Calculated properties

## MgPbO₂ (P4mm)
DFT-PBE results
remark: doubtful: it includes the strain energy of another functional's geometry
ΔE_f: -1.64 eV atom⁻¹

## LiCuB₂C₂ (P3̄m1)
PET-OMat-S (machine-learned potential) results
ΔE_f: -0.07 eV atom⁻¹

## klockmannite CuSe (P63/mmc), started as P63/mmc
MACE-MPA-0 (machine-learned potential) results
ΔE_f: -0.13 eV atom⁻¹
expt.: formation enthalpy -39.5 kJ/mol (298 K)

## W6ZnSiS6 (P-6)
PET-OMAD-S (machine-learned potential) results
ΔE_f: -0.23 eV atom⁻¹